Calculated properties

Task: estimate the r2SCAN+rVV10 result for the band of the Mo-Cl stretch of Cl bonded to Mo (mixed with the skeletal bend at Mo bonded to three Cl and two O; one mode per cell) at the reacting site after the step O-MoCl4* + H2O → O-MoCl3(OH)* + HCl (earlier: MoCl5 binds at O-H and loses Cl as HCl) on Q³ α-cristobalite SiO₂(101) surface (4.9 SiOH nm⁻²) (1.6 nm² cell) (remark: the product may have lower forms).
Answer: mean length of the stretching bonds 2.264 Å and Cartesian force constant between the bond's two atoms (along the bond) 14.2 eV/Å²

Task: estimate the GGA-PBEsol result for the band of the Si-Si stretch of SiH2 bonded to two Si (mixed with the motion of the slab's own bonds; Si-Si stretch of SiH2 bonded to Si; one mode per cell) at the reacting site after the step Si2H6(g) → Si2H5* + H* (at the two atoms of one dimer (bare Si and bare Si)) on clean Si(001)-2×1 (2.4 nm² cell) (remark: the product may have lower forms).
Answer: mean length of the stretching bonds 2.344 Å

Q: What does GGA-PBEsol give for the band of the symmetric N-H stretch of hydrogen-bonded NH2 bonded to Si (the lower in wavenumber of 2 such; 2 modes per cell) at the reacting site after the step N-MoF5* + N2H4 → N-MoF4(NHNH2)* + HF (earlier: MoF6 binds at N-H and loses F as HF; one surface proton had also moved) on β-Si₃N₄(0001) (NH₂: 6.0 nm⁻², NH: 6.0 nm⁻²) (1.5 nm² cell) (remark: the product may have lower forms)?
A: The mean length of the stretching bonds is 1.028 Å.